{"compound": "thermal ALD of ruthenium films on Ru(0001) from the cyclohexadiene complex Ru(chd)(CO)₃ with H₂ as the second reactant", "system": "doses: 10 Pa for 2 s then 100 Pa for 10 s, with 5 s purges, chd: 1,3-cyclohexadiene", "method": "a mean-field microkinetic model on RPBE//rev-vdW-DF2 (worse than guessing on published processes)", "remark": "this model missed its lab check; the model has no sink for the precursor's carbon, so any that stays limits growth; unlimited, CVD-like growth from an endless supply of gas, with solid C favoured", "net Ru growth per cycle (400 °C) [atoms/nm²]": 6100}